Simulation summary

| compound | case | method | remark | 0 K thermochemical limit for the reaction [eV] |
|---|---|---|---|---|
| gas-phase dissociative ionization e⁻ + ReMe4 → ReMe3⁺ + CH3 + 2 e⁻ | - | CCSD(T)//ωB97X-D3(BJ) | not checked against measurements | 9.20 |
| gas-phase ion-pair formation e⁻ + InMe2(NH3) → InMe2⁻ + NH3⁺ + e⁻ | - | r2SCAN-D4//ωB97X-D3(BJ) | not checked against measurements | 9.29 |
| gas-phase dissociative electron attachment e⁻ + SnEt2Cl → SnEt2⁻ + Cl | - | ωB97M-V//ωB97X-D3(BJ) | not checked against measurements | 2.29 |
| gas-phase dissociative electron attachment e⁻ + TaCl2(OEt) → TaCl2⁻ + OEt | - | r2SCAN-D4//ωB97X-D3(BJ) | not checked against measurements; a ground state's spin is unsure; a structure keeps a stray imaginary mode | 3.73 |
| gas-phase DEA channel GaCl3(thf) + e⁻ → Cl⁻ + GaCl2(thf) | thf: tetrahydrofuran | r2SCAN-D4//ωB97X-D3(BJ) | not checked against measurements | 0.87 |
| e + C2F5COF → F + CF3CF2CO+ + 2e (dissociative ionization, gas phase) | parent molecule: pentafluoropropionyl fluoride | ωB97M-V//ωB97X-D3(BJ) | - | 13.57 |
| gas-phase ion-pair formation e⁻ + TeH(vinyl) → TeH⁻ + C2H3⁺ + e⁻ | - | CCSD(T)//ωB97X-D3(BJ) | not checked against measurements | 9.18 |
| gas-phase electron-impact dissociative ionization SbO(OH) + e⁻ → OH⁺ + SbO + 2e⁻ | - | r2SCAN-D4//ωB97X-D3(BJ) | not checked against measurements | 16.63 |
| the gas-phase dissociative electron attachment e⁻ + AsMe2(SMe) → AsMe(SMe)⁻ + CH3 | - | r2SCAN-D4//ωB97X-D3(BJ) | not checked against measurements | 1.27 |
| gas-phase ion-pair formation e⁻ + AlH(OiPr) → AlH⁻ + OiPr⁺ (rearranged) + e⁻ | - | r2SCAN-D4//ωB97X-D3(BJ) | not checked against measurements | 8.90 |
| process OsOCl4(g) + e⁻ → OsOCl3(g) + Cl⁺(g) + 2e⁻ | - | r2SCAN-D4//ωB97X-D3(BJ) | not checked against measurements | 15.52 |
| the gas-phase dissociative ionization e⁻ + Mg(OH)(OMe) → Mg(OMe)⁺ + OH + 2 e⁻ | - | PBE0-D3(BJ)//ωB97X-D3(BJ) | not checked against measurements | 11.88 |
| the gas-phase dissociative ionization e⁻ + TiCl3(O2CH) → TiCl3⁺ + O2CH + 2 e⁻ | - | B2GP-PLYP-D3(BJ)//ωB97X-D3(BJ) | not checked against measurements | 13.06 |
| gas-phase dissociative electron attachment e⁻ + SiPhCl2 → SiPhCl⁻ + Cl | - | PBE0-D3(BJ)//ωB97X-D3(BJ) | not checked against measurements | 2.09 |
| the gas-phase dissociative ionization e⁻ + NBr → N + Br⁺ + 2 e⁻ | - | r2SCAN-D4//ωB97X-D3(BJ) | not checked against measurements | 14.23 |
| gas-phase dissociative electron attachment e⁻ + Ta(NEt)I3 → TaI3⁻ + NEt | - | r2SCAN-D4//ωB97X-D3(BJ) | not checked against measurements; the double hybrid and the other functionals disagree | 4.27 |